Crystal & Case & Theory & Remark & ⁶⁷Zn quadrupole coupling C_Q (eQV_zz/h) [MHz] \\
\hline
amorphous InZnO_x (In/Zn = 1/3) & Zn atom (bonded to 4 O; 2.60 Å from the defect) at interstitial H (charge -1; as a hydroxyl; nearest metals Zn at 2.6 Å, In at 2.7 Å, In at 2.8 Å, Zn at 2.9 Å and Zn at 2.9 Å) & LAK on r²SCAN geometries & such values missed their lab check; a learned potential made the glass; it may ionize in a larger cell; metals trap two of the electrons, and in HSE06 such forms are almost never as stable as charge +1 & 10.2 \\